We ran strained cells' levels (r2SCAN, without spin-orbit coupling) on In3AsSe6 (No. 2) and found that its valence-band deformation potential is 1.5 eV.
We ran strained cells' levels (r2SCAN, without spin-orbit coupling) on tetragonal Cu2S (temperature: 600, bands: hse06, carriers: holes, doping: 19) and found that its valence-band deformation potential is 2.6 eV.
When MgGa2GeN4 (No. 121) (temperature: 300, bands: hse06, carriers: holes, doping: 19) is calculated with strained cells' levels (r2SCAN, without spin-orbit coupling), the valence-band deformation potential is 1.8 eV.
When Ag2In2Te3Se (C2) (temperature: 900, bands: hse06, carriers: holes, doping: 19) is calculated with strained cells' levels (r2SCAN, without spin-orbit coupling), the valence-band deformation potential is 2.7 eV.
We ran strained cells' levels (r2SCAN, without spin-orbit coupling) on MgZn3Sb4 (No. 4) (temperature: 900, bands: hse06, carriers: holes, doping: 19) and found that its valence-band deformation potential is 1.7 eV.
When Te8S (No. 5) (temperature: 600, bands: hse06, carriers: holes, doping: 19) is calculated with strained cells' levels (r2SCAN, without spin-orbit coupling), the valence-band deformation potential is 2.4 eV.
When La3InPo6 (No. 36) (temperature: 900, bands: hse06, carriers: holes, doping: 19) is calculated with strained cells' levels (r2SCAN, without spin-orbit coupling), the valence-band deformation potential is 2.2 eV.
We ran strained cells' levels (r2SCAN, without spin-orbit coupling) on LaY3Rh3PtSbTe3 (Amm2) (temperature: 600, bands: hse06, carriers: holes, doping: 19) and found that its valence-band deformation potential is 1.7 eV.
We ran strained cells' levels (r2SCAN, without spin-orbit coupling) on CdZnO2 (No. 156) and found that its valence-band deformation potential is 1.7 eV.
When Al2GeS (No. 122) is calculated with strained cells' levels (r2SCAN, without spin-orbit coupling), the valence-band deformation potential is 0.8 eV.
We ran strained cells' levels (r2SCAN, without spin-orbit coupling) on Cu3VTe4 (No. 215) (temperature: 600, bands: hse06, carriers: holes, doping: 19) and found that its valence-band deformation potential is 0.9 eV.
When Mo3Sb5Te2 (I4/mmm) (temperature: 600, bands: hse06, carriers: holes, doping: 19) is calculated with strained cells' levels (r2SCAN, without spin-orbit coupling), the valence-band deformation potential is 0.6 eV.